CoLaBN(1 0 0) surface (space group P4/nmm), 12.9 Å thick layer / HSEsol+SOC / calculated E_gap 0.00 eV
IrNaK2H6 (space group Fm-3m) / HSE06 / calculated E_gap 3.86 eV
Sn3NbS8 (space group P2/m), free-standing 2D crystal, number of layers: 2 / mTASK / calculated E_gap 0.00 eV
Rh3NbTi2(1 1 0) surface (space group P4/mmm), 4.1 Å thick layer / HSEsol+SOC / calculated E_gap 0.00 eV
CuAg4(0 0 1) surface (space group Cmcm), 6.0 Å thick layer / PBEsol / calculated E_gap 0.00 eV
ZnBeMgTe3(11-20) surface (space group P3m1), 8.5 Å thick layer / HSE06 / calculated E_gap 3.03 eV
Rh2Ge, thin (100)-oriented layer, thickness ≈ 11 Å, Au substituted for the outermost Rh / HSEsol / calculated E_gap 0.00 eV
Al3N2P (space group Cmc2_1) / HSE06 / calculated E_gap 3.46 eV
ordered CdGeAs0.5P1.5 (space group C2) / HSE06 / calculated E_gap 1.38 eV
CoPt, (10-10) film, about 9 Å thick / HSE06 / calculated E_gap 0.00 eV
GeTiO4 (space group Pmmm) / GW (G0W0@HSE06) / calculated E_gap 3.73 eV
AuAgCs2Cl2Br4(1 0 0) surface (space group I4/mmm), 11.3 Å thick layer / HSE06 / calculated E_gap 1.94 eV
Ag3CsSe2 (space group C2/m) / HSE06 / calculated E_gap 1.02 eV
GaCsO2 (space group C2/m) / evGW@r2SCAN / calculated E_gap 4.19 eV
Y2SeSTe (space group Imm2) / HSE06 / calculated E_gap 2.40 eV
Sr2Sc2O5 (space group C2/m), (110) surface, 7.7 Å film / HSE06 / calculated E_gap 3.94 eV
Co5Ta4(1 0 0) surface (space group I4/mmm), 12.0 Å thick layer / PBEsol / calculated E_gap 0.00 eV
Pt2RuSc3 (space group P-3m1) / HSE06 / calculated E_gap 0.00 eV
HfZrI4Cl2 (space group C2) / LDA / calculated E_gap 0.00 eV
ordered Hg0.75Zn0.25Se0.5Te0.5(11-20) surface (space group R3m), 4.4 Å thick layer / PBEsol / calculated E_gap 1.46 eV
La2Se3(1 0 0) surface (space group P2_1/m), 8.2 Å thick layer / LDA / calculated E_gap 1.24 eV [measured: bulk La2Se3 (I-43d): band gap = 2.3 eV]
Cr2Mn, (0001) film, about 12 Å thick ({111} on the underlying cubic axes) / LDA / calculated E_gap 0.00 eV
IrBa3O6, thin (010)-oriented layer, slab thickness of about 12 Å, indexed in the ordered cell, O atoms nearest the surface replaced with S / HSE06 (remark: doubtful) / calculated E_gap 0.27 eV
ordered In0.6Ga0.4P0.8Sb0.2(0 1 0) surface (space group Cm), 8.2 Å thick layer / TM / calculated E_gap 1.22 eV